Computed values

When an isolated [111] nanowire with a diameter of 0.56 nm, made of osmium monosilicide (Pm-3m) (wire stoichiometry Os5Si5, 10 atoms in the 1D unit cell) is calculated with r²SCAN (remark: partly reconstructed from the ideal cut; magnetic here, unlike the bulk, perhaps spuriously; its moments gain little, and may vanish with more k-points), the N(E_F) is 0.295 states/(eV atom).
When Cu randomly substituted for Al in aluminium (Fm-3m) (defect-to-lattice-site ratio 12.0:100) is calculated with GGA-PBEsol, the N(E_F) is 0.38 states/(eV atom).
When anti-site disordering in Zr4Al3 (P6/mmm) (chemical long-range order 0.75 on a scale from 0 for random to 1 for ordered) is calculated with r²SCAN on PBEsol geometries, the N(E_F) is 0.68 states/(eV atom) and the energy per atom relative to the perfect crystal is 0.154 eV per atom.
When amorphous Cr3Si (melt-quenched, begun with parallel moments) is calculated with LDA on PBEsol geometries (remark: from only one cell; a learned potential made the glass), the electronic density of states at the Fermi energy is 0.95 states/(eV atom) and the energy above the Pm-3n crystal is 0.373 eV/atom.
When W randomly substituted for Ni in nickel monosilicide (Pnma) (Ni-site fraction 12%, overall site fraction 6.2/100) is calculated with LDA on PBEsol geometries (remark: a cell changed shape, which a film might not allow), the N(E_F) is 0.34 states/(eV atom).
We ran PBEsol on rescaled r²SCAN geometries on an isolated [110] nanowire with a diameter of 0.92 nm, made of diplatinum silicide (I4/mmm) (wire stoichiometry Pt16Si8, 24 atoms in the 1D unit cell) and found that its N(E_F) is 0.230 states/(eV atom).
When a substrate-free layer, 0.68 nm thick, parallel to the (11-20) plane of elemental ruthenium (P6_3/mmc) (5-atomic-layer slab, ordered O adsorption on the top side at a coverage of 5 × 10¹⁴ atoms/cm²) is calculated with r²SCAN (remark: magnetic here, unlike the bulk, perhaps spuriously; functionals differ widely on its moments), the density of states at the Fermi energy per conductor atom is 0.974 states/(eV atom).
We ran GGA-PBEsol on Ta randomly substituted for W in tungsten monocarbide (P-6m2) (W-site fraction 6%, overall site fraction 2.9/100) and found that its N(E_F) is 0.20 states/(eV atom).